Calculated properties

crystal & space group & functional & result & measured \\
\hline
Ga$_{4}$PAs$_{3}$ & P3m1 & GFN1-xTB (tight binding) & average volume per atom 23.6 A^3/atom & - \\
AlGe2TaO6 & Fm-3m & PBEsol & average electron effective mass 0.27 m_0 & - \\
wurtzite MgO & - & PBE0@PBE & calculated lowest direct bandgap 5.776 eV & MgO (Fm-3m): band gap 7.8 eV (direct) \\
MgPb$_{3}$ & Pm-3m & MACE-MPA-0 (machine-learned potential) & average volume per atom 29.3 A^3/atom & - \\